Computed values

When a tetragonal PdHg(101)/cubic HfO2(111) stack is calculated with r2SCAN+rVV10 (remark: this method failed a lab check: work of separation), the work of separation (WoS) is 0.62 J/m^2.
We ran DFT (r2SCAN) on Sb in place of Si at the interface of C49-TiSi2(131) on Si(111) (1.3×10¹⁴ per cm²) (remark: the reference site may not be converged; an idealized interface; this method failed its lab check) and found that its segregation energy relative to bulk silicon is -1.19 eV, its dopant energy at the interface minus that in bulk C49-TiSi2 is -1.75 eV and its partition energy, bulk C49-TiSi2 minus bulk Si is 0.55 eV.
We ran r2SCAN+rVV10 with HSE06 band edges on a tetragonal Cu2ZnGeSe4(101)/GaSe(0001) [P63/mmc] heterostructure and found that its valence-band offset (Cu2ZnGeSe4 minus GaSe) is -0.16 eV and its conduction-band offset (Cu2ZnGeSe4 minus GaSe) is -1.16 eV.
When bcc Na(110) on orthorhombic BaSi2O5(100) is calculated with r2SCAN+rVV10 with HSE06 band edges (remark: this method failed a lab check: a barrier's change between two metals on one substrate), the Schottky barrier height for electrons is 1.28 eV and the Schottky barrier height for holes is 5.40 eV.
We ran r2SCAN+rVV10 on a cubic ZnSe(110)/tetragonal CuGaSe2(110) stack and found that its interfacial separation energy per unit area is 1.07 J/m^2, its shortest interfacial contact distance is 2.38 Å and its potential energy step across the interfacial dipole layer is -0.16 eV.
When In0.4375Al0.5625As0.4375Sb0.5625/In0.6875Ga0.3125As0.625Sb0.375 on GaSb(001) is calculated with HSE06 + spin-orbit coupling, the conduction-band offset (In0.6875Ga0.3125As0.625Sb0.375 minus In0.4375Al0.5625As0.4375Sb0.5625) is -0.776 eV, the valence-band offset (In0.4375Al0.5625As0.4375Sb0.5625 minus In0.6875Ga0.3125As0.625Sb0.375) is -0.172 eV, the calculated band gap E_g of In0.4375Al0.5625As0.4375Sb0.5625 is 1.108 eV and the calculated band gap E_g of In0.6875Ga0.3125As0.625Sb0.375 is 0.160 eV.
We ran r2SCAN+rVV10 with HSE06 band edges on hexagonal Ti5Si3(10-10) on α-CdP2(100) (remark: this method failed a lab check: a barrier's change between two metals on one substrate) and found that its Schottky barrier height for electrons is 0.78 eV and its Schottky barrier height for holes is 1.34 eV.
We ran r2SCAN+rVV10 with HSE06 band edges on single-layer HfS2 supported on Tl(0001) (remark: this method failed a lab check: a barrier's change between two contacts, against spectra) and found that its Schottky barrier height for electrons is 0.239 eV and its Schottky barrier height for holes is 1.815 eV.
We ran r2SCAN+rVV10 with HSE06 band edges on P-4m2 AlGaAs2(100) [zincblende (110)] on I-42d ZnSiAs2(110) (remark: not checked against measurements) and found that its valence-band offset (AlGaAs2 minus ZnSiAs2) is -0.11 eV and its conduction-band offset (AlGaAs2 minus ZnSiAs2) is -0.05 eV.
We ran r2SCAN+rVV10 with HSE06 band edges on Re(0001) on WO3(001) (monoclinic tungsten trioxide structure) (remark: the interface didn't stay intact) and found that its Schottky barrier height for electrons is 0.11 eV.
We ran r2SCAN with HSE06 band edges on a film of Cr on Ga2AsSb(001) (remark: this method failed a lab check: a barrier's change between two contacts on one III–V crystal; this method failed a lab check: a barrier's change between two nitrides or other such compounds on Si or Ge) and found that its Schottky barrier height for electrons is 0.15 eV and its Schottky barrier height for holes is 0.26 eV.
When amorphous Sc0.9Tb0.1O1.29N0.14 on GaN is calculated with dielectric-dependent PBE0 (remark: a learned potential made the glass; 4f levels left out), the calculated forbidden gap width of the dielectric is 4.861 eV.
We ran HSE06 with r2SCAN's spin-orbit shift on monolayer GaS stacked on monolayer PbFI and found that its calculated band gap E_g of PbFI is 2.774 eV and its calculated band gap E_g of GaS is 3.297 eV.
When a c-BN(100)/hexagonal LaSeF(10-10) heterostructure is calculated with r2SCAN+rVV10 with HSE06 band edges, the valence-band offset (BN minus LaSeF) is -2.34 eV and the conduction-band offset (BN minus LaSeF) is 1.01 eV.
When InP/In0.8125Al0.1875As0.9375P0.0625 on InP(001) is calculated with HSE06 + spin-orbit coupling, the conduction-band offset (In0.8125Al0.1875As0.9375P0.0625 minus InP) is -0.182 eV, the valence-band offset (InP minus In0.8125Al0.1875As0.9375P0.0625) is -0.401 eV, the calculated band gap E_g of InP is 1.384 eV and the calculated band gap E_g of In0.8125Al0.1875As0.9375P0.0625 is 0.801 eV.
We ran r2SCAN+rVV10 on Rh(111) on MoSi2(110) (molybdenum disilicide structure) and found that its interfacial spacing d is 2.00 Å.